Ti₂CSb [P6₃/mmc, No. 194]; HSE06; computed E_gap 0.0 eV
Rb₂TlAuH₆ [Fm3̄m, No. 225]; PBEsol; ΔEf -0.1 eV atom⁻¹
La₂Rh₄FeBi₃ [P4̄m2, No. 115]; MACE-MPA-0 (machine-learned potential) (remark: not the ground state); average volume per atom 22 Å³ per atom
Nb₃VCrN₅ [R3m, No. 160]; r2SCAN; ΔEf -1.1 eV atom⁻¹